First-principles data

Q: What does rSCAN give for monoclinic SnGe2SiO8 (No. 6) (-3% [010] uniaxial strain)?
A: The hole mass (harmonic mean over directions) is 1.396 m_e.

Q: What does PBE+D3 give for monoclinic GeSi2N4 (No. 6) (biaxial ε_∥ = -3%, (100) plane)?
A: The hole mass (harmonic mean over directions) is 1.284 m_e.